Simulation summary

TiGa7 (Fm-3m), +0.5% biaxial strain in the (001) plane
functional: HSE
computed band gap: 0.00 eV

NiPdZr$_{4}$ (I422)
functional: HSE
computed band gap: 0.00 eV